When the reaction Al(dmap)Cl* → AlCl* + dmap* on Al/Ni-terminated NiAl(110) (dmap: 1-dimethylamino-2-propoxide) is calculated with rev-vdW-DF2 (remark: DFT didn't follow the whole path), the breaking Al-O bond distance at the TS is 2.98 angstrom, the magnitude of the imaginary frequency at the transition state in the rigid-slab approximation is 90 cm⁻¹, the Bader charge on the adsorbate in the transition state (net) is -0.42 e and the ZPE correction to Ea,fwd is -0.04 eV. We ran rev-vdW-DF2//r2SCAN+rVV10 on the reaction [C4H9S]* + MoO2Cl2 → Cl* + [C4H9S]MoO2Cl* at a full inhibitor layer of butanethiol (bound by BuSH → C4H9S* + ½ H2; 5.7 per nm²) on clean ruthenium (0001) surface (simulation cell cross-section 1.57 nm²) (remark: not checked against measurements; from a constrained structure, not a true saddle; the top may be a constrained point on the way into the layer) and found that its ETS − E(separated reactants) is 2.23 eV. We ran DD-PBE0 on HSE06 geometries on the carbon-indium pair (C_{i}–In_{Si}) in silicon (charge 0, spin 1/2, about Cs symmetry, nucleus: Si with 1 C at 1.81 Å and 3 Si at 2.33 to 2.39 Å, 1.81 Å from the atom with the most spin) (remark: sensitive to the k-mesh; rough, as it's sensitive to the k-mesh; the isotropic part lacks core polarization) and found that its ²⁹Si Fermi contact term is 21.9 MHz and its anisotropic ²⁹Si hyperfine constant b (A∥ = a + 2b) is 1.15 MHz. When an antimony substitutional on silicon (Sb_{Si}) in β-silicon nitride (minimum-energy configuration at every charge state) is calculated with HSE06 (remark: not checked against measurements), the E_f(strained) − E_f(unstrained) for q = +1 at EF = E_VBM, hydrostatic ΔV/V0 = -1.5% is 234 meV, the E_f(strained) − E_f(unstrained) for q = +1 at EF = E_VBM, hydrostatic ΔV/V0 = +1.5% is -229 meV, the strain-induced shift in formation energy under -2% in-plane biaxial strain on (001), q = +1, EF = E_VBM is 477 meV, the strain-induced shift in formation energy under +2% in-plane biaxial strain on (001), q = +1, EF = E_VBM is -470 meV, the change in defect formation energy at -1% strain under uniaxial stress along [100] for charge state +1, most favorable orientation, Fermi level at the VBM is 59 meV and the change in defect formation energy at +1% strain under uniaxial stress along [100] for charge state +1, most favorable orientation, Fermi level at the VBM is -82 meV. When the recoil ejection of O from the surface of α-cristobalite SiO2(101) with 4.9 F per nm² (kick along the outward normal to the O atom, which has 2 O-Si bonds to the surface and lies 1.42 Å below the highest atom, 1.63 nm² cell at 0 K, one trajectory after a recoil of 11.92 eV) is calculated with r2SCAN molecular dynamics, the perpendicular kinetic energy E⊥ of O at 4.61 fs is 9.98 eV, the perpendicular kinetic energy E⊥ of O at 10.01 fs is 5.98 eV, the perpendicular kinetic energy E⊥ of O at 17.61 fs is 2.52 eV, the perpendicular kinetic energy E⊥ of O at 26.79 fs is 1.48 eV, the perpendicular kinetic energy E⊥ of O at 41.49 fs is 0.70 eV and the perpendicular kinetic energy E⊥ of O at 62.49 fs is 0.28 eV. We ran PBE0-D3(BJ)//ωB97X-D3(BJ) on the gas-phase dissociative ionization e⁻ + RhCp(CO)(NCMe) → Rh(CO)(NCMe)⁺ + Cp + 2 e⁻ (NCMe: acetonitrile) (remark: not checked against measurements; a ground state's spin is unsure) and found that its thermochemical reaction threshold ΔE(0 K) is 9.59 eV. When the reaction SiI3N(C(CH3)(NCH(CH3)2))(CH(CH3)2)* → SiI2N(C(CH3)(NCH(CH3)2))(CH(CH3)2)* + I* on Si-terminated NiSi2(111) is calculated with optB88-vdW//rev-vdW-DF2 (remark: the same calculation in rev-vdW-DF2 missed its lab check; the barrier may be too low, as DFT didn't follow the whole path), the transition-state energy referenced to the vapor-phase reactant is -0.33 eV. We ran scalar-relativistic ωB97M-V on an isolated neutral He–O atom pair (lowest-energy state found, with respect to the isolated atoms) (remark: not checked against measurements) and found that its energy relative to the separated atoms at R = 1.2 Å is 2.278 eV, its energy relative to the separated atoms at R = 1.3 Å is 2.262 eV, its energy relative to the separated atoms at R = 1.4 Å is 1.555 eV, its energy relative to the separated atoms at R = 1.5 Å is 1.046 eV, its energy relative to the separated atoms at R = 1.6 Å is 0.697 eV and its energy relative to the separated atoms at R = 1.8 Å is 0.299 eV. We ran r²SCAN on an O atom (bonded to 3 In and 1 Ga; 2.70 Å from the defect) at an O vacancy holding one H (charge -1; as H on metal; the missing O was bonded to 4 In; nearest metals Ga at 1.6 Å, In at 2.2 Å, In at 2.3 Å, In at 2.6 Å and In at 3.7 Å) in amorphous In-Ga oxide (In:Ga = 3:1) (remark: not checked against measurements; a learned potential made the glass; it may ionize in a larger cell; metals trap two of the electrons, and in HSE06 such forms are almost never as stable as charge +1; without the cell's charged background, about 0.2 eV higher per unit of positive charge; with the core hole its sign may differ) and found that its O 1s BE shift (initial state only) vs. mean O BE of the defect-free film is 0.12 eV and its initial-state O 1s core-level binding energy shift relative to the same atom in the defect-free structure is 0.00 eV. We ran RPBE on an interstitial boron atom (B_{i}) in niobium (in the most stable geometry along its diffusion pathway) (remark: the same calculation in PBEsol missed its lab check) and found that its Ω_rel is 11.2 Å3. We ran transition-state theory on r2SCAN+rVV10 on the reaction Mo(cht)(CO)3 → C10H7MoO3* + H* (by C-H scission; Mo(cht)(CO)3 = tricarbonyl(cycloheptatriene)molybdenum) at a full inhibitor layer of aniline (bound by aniline → C6H6N* + ½ H2; 2.0 per nm²), less one molecule per cell, on clean tungsten (110) surface (1.48 nm² slab cell, gas phase at 10 Pa) (remark: not checked against measurements; with estimated vibrations) and found that its log10 of the site-normalized net reaction rate in s⁻¹ at 150 °C, with competing channels neglected is 4.2, its log10 of the site-normalized net reaction rate in s⁻¹ at 250 °C, with competing channels neglected is 4.1 and its log10 of the site-normalized net reaction rate in s⁻¹ at 350 °C, with competing channels neglected is 4.1. We ran r²SCAN on a Zn atom (bonded to 4 O and 1 H; to 4 O without the defect; 1.72 Å from the defect) at interstitial H (charge -1; as H on metal; nearest metals Zn at 1.7 Å, Zn at 1.7 Å, Zn at 2.6 Å, Ga at 2.6 Å and Zn at 3.4 Å) in amorphous Ga-Zn-O with Ga:Zn = 1:2 (remark: such values missed their lab check; a learned potential made the glass; usually not the lowest form at this charge) and found that its ⁶⁷Zn quadrupolar coupling constant C_Q is 15.1 MHz and its quadrupolar asymmetry parameter ηQ is 0.28. When gaseous IrOF (name: fluorooxoiridium) is calculated with r2SCAN-D4//ωB97X-D3(BJ) (remark: not checked against measurements), the vertical IP is 10.60 eV, the adiabatic ionization potential is 10.59 eV, the VEA is 2.07 eV, the EA_ad is 2.42 eV and the VDE (anion) is 2.51 eV. When a Ga atom (neighbours O at 1.89, 1.93, 1.94, 1.99 and 2.06 Å; nearest metal Zn at 2.69 Å; 3.8 Å from the defect) at an O vacancy (charge +1; the missing O was bonded to 3 Ga; nearest metals Ga at 1.6 Å, Ga at 1.7 Å, Ga at 2.6 Å, Ga at 3.3 Å and Ga at 3.4 Å) in amorphous Ga-Zn-O with Ga:Zn = 5:1 is calculated with HSE06 on r2SCAN geometries (remark: not checked against measurements; a learned potential made the glass; the structure isn't a minimum in HSE06; this method's Ga and In couplings were 30 to 70% too small in two measured radicals; the isotropic part lacks core polarization; this form is never the stable one in HSE06), the Fermi contact term of the ⁶⁹Ga nucleus is -9.7 MHz, the smallest-magnitude principal value of the ⁶⁹Ga hyperfine tensor is -9.2 MHz, the intermediate-magnitude principal value of the ⁶⁹Ga hyperfine tensor is -9.8 MHz and the ⁶⁹Ga HFC tensor principal value of greatest magnitude is -10.0 MHz. When the reaction SiOC(CF3)(CHC(CF3)(O))* → hfac* + Si* on Rh(111) (hfac: hexafluoroacetylacetonate) is calculated with optB88-vdW//rev-vdW-DF2 (remark: not checked against measurements), the ΔE of reaction with adsorbates at infinite separation is 0.31 eV. We ran r2SCAN+rVV10//rev-vdW-DF2 on solid Ga(iPr-guan)(NMe2)2 (molecular crystal, space group P21/c, 4 formula units per primitive cell) (remark: the same calculation in rev-vdW-DF2 missed its lab check on differences between like compounds) and found that its static energy of sublimation ΔE_sub, phonons and molecular vibrations excluded is 122.8 kJ mol⁻¹ and its sublimation enthalpy at 298 K, estimated as the static lattice energy magnitude minus 2RT is 117.8 kJ mol⁻¹. When Ag (space group Fm-3m) (in shear on (110) along [1-10], other stresses relaxed) is calculated with r²SCAN, the minimum acoustic wave modulus ρv_min² (12.2% shear strain) is 6.4 GPa. When an O atom (neighbours Zn at 1.97 Å (which has 4 O), Zn at 2.04 Å (4 O), In at 2.09 Å (5 O), In at 2.18 Å (6 O); 2.69 Å from the defect) at an O vacancy holding one H (charge +1; as H on metal; the missing O was bonded to 2 In and 1 Zn; nearest metals In at 2.0 Å, Zn at 2.1 Å, In at 2.2 Å, In at 3.1 Å and Zn at 3.7 Å) in amorphous In-Zn-O with In:Zn = 1:1 is calculated with HSE06 on r2SCAN geometries (remark: such values missed their lab check; a learned potential made the glass), the ¹⁷O quadrupole coupling C_Q (eQV_zz/h) is 3.95 MHz and the quadrupolar asymmetry parameter ηQ is 0.30. When a free-standing (111) film of 5 cation layers cut from polar orthorhombic (Pca21) ZrO2 (polar axis c, with 1 × (NH2⁻ added on the positive face and H⁺ added on the negative face) per 46 Å² cell) is calculated with r2SCAN+rVV10 (remark: not checked against measurements), the mean bond distance to the cations for 2-coordinate OH on the negatively polarised face is 2.22 angstrom and the average QTAIM charge of OH with 2 cation neighbors at the surface with negative polarization charge is -0.71 e. When an N atom (in C6H18HfN3O3; bonded to 2 C and Hf, and to Hf of the surface; one of 2 alike) of the adsorbed product of the step O-Hf(NMe2)3* + O3 → O-Hf(NMe2)2(NMeCH2-OOOH)* (earlier: Hf(NMe2)4 binds at O-H and loses NMe2 as HNMe2) on hydroxylated monoclinic HfO2(-111), with 2.3 terminal OH and 2.3 bridging OH per nm² (coverage 0.76 per nm²) is calculated with r2SCAN ΔSCF on r2SCAN+rVV10 geometries (remark: not checked against measurements; the product may have lower forms), the N 1s binding energy shift relative to N bonded to 2 C and one Hf in gas-phase TDMAH is 0.11 eV, the initial-state N 1s CLS vs N bonded to 2 C and Hf in Hf(NMe2)4(g) is 1.19 eV and the N 1s BE shift, final-state part (ref. N bonded to 2 C and Hf in TDMAH gas) is -1.08 eV. When V_N near the SiO2/GaN(1-100) interface (d_int = 0.6 Å in GaN (interface #2), 1NN shell: 3 Ga, 1 Si) is calculated with HSE06 (remark: one site in one model; a metastable level; the defect moves or rebonds away from this site; includes a wider rearrangement of the stack; not converged with the cell's size; this method missed its lab check; includes rebonding), the Franck–Condon (vertical) charge transition level, +2 → +1, above the GaN valence band edge is 3.14 eV, the relaxation energy after the vertical transition from charge +2 to +1 is 2.12 eV and the total mass-weighted displacement, +2/+1 is 17.5 amu^½ Å. When an In atom (bonded to 5 O; 3.62 Å from the defect) at an O vacancy (charge +2; the missing O was bonded to 4 In; nearest metals In at 2.1 Å, In at 2.2 Å, In at 2.4 Å, In at 2.8 Å and In at 3.6 Å) in amorphous In-Zn-O with In:Zn = 5:1 is calculated with LAK on r2SCAN geometries (remark: such values missed their lab check, which had only other elements; a learned potential made the glass), the nuclear quadrupole interaction constant C_Q(¹¹⁵In) is 165 MHz. When ZrO2:(Gd,Nb) in the polar Pca2₁ phase, on 3.12% and 3.12% of cation sites respectively (0 GPa, Zr30GdNbO64 quasirandom supercell, single configuration) is calculated with r2SCAN+rVV10, the volume/cation is 34.03 Å3 and the ⟨δ_polar⟩ of the anions from fluorite sites is 0.287 angstrom. We ran PBE0-D3(BJ)//ωB97X-D3(BJ) on the I⁻ + GaF2⁺ ion-pair channel of gas-phase GaF2I under electron impact (remark: not checked against measurements) and found that its thermochemical reaction threshold ΔE(0 K) is 9.25 eV.